Task: estimate the r2SCAN + spin-orbit coupling result for Na5TlBr6 (C2/m).
Answer: energy separation of the spin-split valence bands 0.00 meV, coefficient α of the SOC-induced valence-band spin splitting 0.00 eV Å, spin splitting of the conduction band 0.00 meV and conduction band spin splitting parameter αc 0.00 eV Å

Q: What does r2SCAN+rVV10 give for Ca4BiS2 (Cmcm)?
A: The average Bader volume per Ca atom is 15.5 Å³, the average Bader volume per Bi atom is 55.8 Å³ and the average Bader volume per S atom is 34.6 Å³.

Task: estimate the r²SCAN result for tetragonal Al1 In4 Sc5 (P4/mmm).
Answer: d ln M/d ln V 0.67 and bulk modulus 73.6 GPa

Q: What does r²SCAN give for orthorhombic Fe3 Pd13 (Amm2)?
A: The D(EF) is 0.61 per eV per atom.